Simulation summary

Compound & Case & Theory & Remark & d$_{min}$(Al–O) [Å] & Distance from Al to its farthest bonded O neighbor [Å] & Internuclear distance of the aluminum-fluorine bond [Å] & Al–O bond length to the adsorbate [Å] \\
\hline
non-crystalline Al$_2$O$_3$ carrying 7.2 fluorine atoms per nm² of surface & surface Al atom (bonded to 4 O and F, and to O of the adsorbate; 1.9 Å below the adsorbate-free surface's top heavy atom) beside intact adsorbed N2O, surface coverage 0.90 nm⁻² & r2SCAN+rVV10 & one small patch, and a learned potential made the glass; the surface is metastable, as it has a lower form & 1.82 & 1.99 & 1.82 & 2.11 \\